Simulation summary

When Ta impurity at the hcp-Ru Σ13(31-40)[0001] STGB (1 solute atom per 0.83 nm²) is calculated with r2SCAN meta-GGA (remark: not checked against measurements; the host has moments that may be an artifact), the segregation energy to the free surface, referenced to a substitutional solute in bulk Ru, without solute migration to another surface site after cleavage (negative favours segregation) is -0.31 eV.